* (100)-oriented Si slab with a 2×1 reconstruction and every dimer atom singly terminated by F, one impact of a neutral 15 eV Ar atom, incident along the normal, on a line that passes 1.31 Å from Si 2.5 Å below the top and 0.63 Å from Si 3.9 Å below the top, slab at 0 K, at the moment of the greatest force on the projectile: DFT (r2SCAN) (remark: not checked against measurements; one trajectory, not a mean) system potential energy measured from that of the unperturbed target and the free projectile 7.98 eV